Calculated properties

TaWV2S8 (Pmm2, #25), Al dopant on a vanadium site (Al_V) (site 1 of 2), on 1 of 4 sublattice sites | PBEsol+DMFT | largest local d moment surviving at long times in the paramagnet: 1.083 Bohr magnetons | maximum instantaneous local moment of a d shell: 1.972 Bohr magnetons
Sr2NiCuP2 (P-6m2, #187) | PBEsol+DMFT | largest local d moment surviving at long times in the paramagnet: 0.172 Bohr magnetons | maximum instantaneous local moment of a d shell: 0.955 Bohr magnetons
AlB2-type HfB2 (P6/mmm), Ti substituting for Hf, 1 in 8 | PBEsol+DMFT | largest local d moment surviving at long times in the paramagnet: 0.031 Bohr magnetons | maximum instantaneous local moment of a d shell: 1.543 Bohr magnetons
Ti2FeCoSb2 (I-42d, #122), neutral Ti vacancy defect (Vac_Ti), simulation box of 24 atoms | PBEsol+DMFT | largest local d moment surviving at long times in the paramagnet: 1.696 Bohr magnetons | maximum instantaneous local moment of a d shell: 2.225 Bohr magnetons
Fe2ZnAl (I4/mmm, #139), Hg dopant on a Zn site (Hg_Zn), on 1 of 9 sublattice sites | PBEsol+DMFT | largest local d moment surviving at long times in the paramagnet: 1.724 Bohr magnetons | maximum instantaneous local moment of a d shell: 2.228 Bohr magnetons
Na2TaVSe4 (P-6m2, #187), Te dopant on a Se site (Te_Se) (3-fold site), on 1 of 16 sublattice sites | PBEsol+DMFT (remark: doubtful: the result may owe much to the strain of another method's geometry) | largest local d moment surviving at long times in the paramagnet: 1.261 Bohr magnetons | maximum instantaneous local moment of a d shell: 2.267 Bohr magnetons
Ruddlesden-Popper Sr2TiO4 (I4/mmm), Mo substituting for Ti, 1 in 5 | PBEsol+DMFT | largest local d moment surviving at long times in the paramagnet: 1.588 Bohr magnetons | maximum instantaneous local moment of a d shell: 2.043 Bohr magnetons
TaCo2Al5 (I4/mmm, #139) | PBEsol+DMFT | largest local d moment surviving at long times in the paramagnet: 0.096 Bohr magnetons | maximum instantaneous local moment of a d shell: 1.302 Bohr magnetons | ratio of the quasiparticle effective mass to the band mass: 1.289
Mn4As6S3 (R3m, #160), Si dopant on an As site (Si_As) (site 2 of 4), on 1 of 12 sublattice sites | PBEsol+DMFT | largest local d moment surviving at long times in the paramagnet: 0.318 Bohr magnetons | maximum instantaneous local moment of a d shell: 1.962 Bohr magnetons
δ-manganese orthogermanate | PBEsol+DMFT (remark: not the ground state) | largest local d moment surviving at long times in the paramagnet: 4.841 Bohr magnetons | maximum instantaneous local moment of a d shell: 4.857 Bohr magnetons
Y2Fe3Al (P6_3/mmc, #194), (10-10) surface, 8.9 Å thick film | PBEsol+DMFT | largest local d moment surviving at long times in the paramagnet: 2.235 Bohr magnetons | maximum instantaneous local moment of a d shell: 2.536 Bohr magnetons
TiVW4N6 (Pm), neutral C interstitial, 24-atom cell | PBEsol+DMFT | largest local d moment surviving at long times in the paramagnet: 0.149 Bohr magnetons | maximum instantaneous local moment of a d shell: 1.709 Bohr magnetons